PBEsol+D3(BJ) gives a (0001) slab of corundum-type In2O3 (4.9 Å film) (remark: doubtful: it includes the strain energy of another functional's geometry) a surface energy of 1.6 J m-2.
DFT-LDA predicts that the (001) surface of rutile SnO2 in P42/mnm (4.8 Å film) (remark: doubtful: it includes the strain energy of another functional's geometry) has a surface energy of 2.4 J m-2.
DFT (PBE) gives a (11-20) slab of F6 Ge1 K1 Rb1 in P3m1 (8.8 Å film) a surface energy of 0.3 J m-2.
revPBE predicts that the (11-20) surface of MgCd2PAs in P3m1 (4.2 Å film) (remark: doubtful: it includes the strain energy of another functional's geometry) has a surface energy of 0.4 J m-2.